First-principles data

ωB97M-V//r2SCAN+rVV10 predicts that HfCl4 adsorbed on a full inhibitor layer of FC6H4NH2 (bound by FC6H4NH2 + OH* → C6H5NF* + H2O; 3.3 per nm²) on a-HfO2 (6.7 OH/nm²) (slab cell with a surface area of 1.19 nm²) (remark: not checked against measurements; it binds more strongly between the inhibitors; one patch of a glass that a learned potential made) has an adsorption energy of the intact molecule, negative when bound of -0.84 eV.

r2SCAN+rVV10 gives H2O adsorbed on a full inhibitor layer of butylphosphonic acid (bound by BuPO3H2 + OH* → PC4H10O3* + H2O; 3.4 per nm²) on amorphous MoO3 with 4.1 OH per nm² (a model of molybdenum's native oxide) (1.46 nm² cell) (remark: this method missed its lab check on layers' densities and losses; one patch of a glass that a learned potential made) an adsorption energy of the intact molecule, negative when bound of -0.46 eV.

optB88-vdW//r2SCAN+rVV10 gives MoO2Cl2 adsorbed on a full inhibitor layer of octylphosphonic acid (bound by OctPO3H2 → PC8H18O3* + ½ H2; 5.0 per nm²), less one molecule per cell, on clean TiN(100) (slab cell with a surface area of 1.78 nm²) (remark: not checked against measurements; its electronic state is in doubt) an adsorption energy of the intact molecule, negative when bound of -1.02 eV.

r2SCAN+rVV10 gives bis(ethylcyclopentadienyl)ruthenium adsorbed on a full inhibitor layer of FC6H4NH2 (bound by FC6H4NH2 → C6H5NF* + ½ H2; 2.5 per nm²), less one molecule per cell, on clean Ru(0001) surface (slab cell with a surface area of 1.57 nm²) (remark: not checked against measurements) an adsorption energy of the intact molecule, negative when bound of -1.09 eV.